Within HISS, tetragonal RhPt5Ru4 in #123 (same cell size and shape as RhPt5Cu4) (remark: doubtful) is found to have a density of states within about 0.2 eV of the Fermi level of 0.862 states/eV per atom.